α-dirhodium trioxide / DFT (r2SCAN) / ε_elec from r2SCAN: 14.19
ordered Sc₀.₁₂₅Ga₀.₈₇₅N (space group Cm, No. 8) / DFT (r2SCAN) / shear modulus G: 95 GPa / Young's modulus of elasticity: 244 GPa
tricobalt nitride (Co₃N) (space group P6₃22, No. 182), dilute Rh impurity / DFT (r2SCAN) / Rh solution energy E_sol: 0.28 eV / solution energy of Rh at the solubility limit: 0.35 eV / lattice volume change per dissolved rhodium atom: 4.5 Å^3
Li₃BaGe₂ (space group C2/m, No. 12) / DFT (r2SCAN) / bulk elastic modulus: 32 GPa
SrCuBi (space group P6₃/mmc, No. 194), (11-24) surface plane / DFT (r2SCAN) / ionization potential (IP): 3.55 eV
W₅Ge₃ (space group I4/mcm, No. 140), (101) surface plane / DFT (r2SCAN) / E_vac − EF: 4.57 eV
Sc₅Ge₄ (space group Pnma, No. 62) / DFT (r2SCAN) / average vacancy-set energy: 1.65 eV
LuCuS₂ (space group P3m1, No. 156) / DFT (r2SCAN) / net magnetic moment μ: 0.00 μ_B/atom